We ran r²SCAN on CuInSSe (space group #24) and found that its me* along b is 0.062 m_0, its electron effective mass along the c axis is 0.065 m_0 and its electron effective mass along a is 0.067 m_0.
When CuLaSe2 (space group #14) is calculated with r²SCAN, the me* at 26° from the ab-plane normal is 0.35 m_0, the me* along b is 0.40 m_0 and the me* (26° from [100]) is 1.5 m_0.
When GaLi2O4Tl (space group #121) is calculated with r²SCAN, the electron eff. mass (ab plane) is 0.30 m_0 and the electron effective mass along the c axis is 0.33 m_0.
We ran r²SCAN on Cu2HgS (space group #122) and found that its electron eff. mass (ab plane) is 0.39 m_0 and its electron effective mass along the c axis is 0.25 m_0.
We ran r²SCAN on N4P2Th (space group #5) and found that its effective mass of electrons normal to the (100) plane is 1.1 m_0, its me* along b is 2.5 m_0 and its electron effective mass along the c axis is 4.6 m_0.
When Ag3Cl7Zr (space group #8) is calculated with r2SCAN+rVV10, the me* along b is 1.2 m_0, the me* at 6° from the ab-plane normal is 2.7 m_0 and the me* (6° from [100]) is 4.7 m_0.
We ran r2SCAN+rVV10 on CeMnRbTe3 (space group #63) and found that its electron effective mass along the c axis is 12 m_0.
We ran r2SCAN+rVV10 on Rb3InS3 (space group C2/m) and found that its me* (20° from [101]) is 0.32 m_0, its me* along b is 0.35 m_0 and its me* (12° from [10−1]) is 0.42 m_0.